DFT results

compound & system & functional & remark & computed bandgap (E$_g$) of the slab model before recoil momentum is imparted [eV] \\
\hline
β-Si3N4(0001) with 6.0 Si-H and 6.0 NH per nm² & recoil ejection of SiH from the surface, kick along the outward normal to the group SiH as a whole, which has 3 Si-N bonds to the surface and whose Si lies 1.16 Å below the highest atom, 1.50 nm² cell at 0 K & DFT (r2SCAN) & on a coarse k-mesh that may miss the band edges & 4.60 \\